First-principles data

| Crystal | Space group | Method | Remark | Relaxation-time-normalized electrical conductivity of the undoped crystal parallel to the a axis at room temperature [×10¹⁸ per Ω m s] | Relaxation-time-normalized electrical conductivity of the undoped crystal parallel to the a axis at 600 K [×10¹⁸ per Ω m s] | Relaxation-time-normalized electrical conductivity of the undoped crystal parallel to the a axis at 900 K [×10¹⁸ per Ω m s] | Intrinsic σ/τ along c at room temperature [×10¹⁸ per Ω m s] | Intrinsic σ/τ along c at 600 K [×10¹⁸ per Ω m s] | Intrinsic σ/τ along c at 900 K [×10¹⁸ per Ω m s] |
|---|---|---|---|---|---|---|---|---|---|
| LiBiPd2O4 | P4/nmm, No. 129 | r2SCAN + SOC | The undoped crystal's own electrons and holes change the coefficient by 10 μV/K or more up to 10¹⁸ per cm³ at 600 K and up to 10¹⁹ at 900 K, and the second set's often at heavier doping and lower temperature too. Those values, of which some even have their sign reversed, hang on the gap, and on giving electrons and holes the same relaxation time. r2SCAN usually makes a gap too narrow. HSE06 gives these bands a gap of 1.66 eV | 1.6e-05 | 0.015 | 0.18 | 1.8e-05 | 0.015 | 0.18 |